Simulation summary

[DFT-HSE06] trigonal InAl₃PAs₃ in P3m1, #156: computed maximum gap around the Fermi energy = 1.774 eV, computed occupied-unoccupied gap = 1.774 eV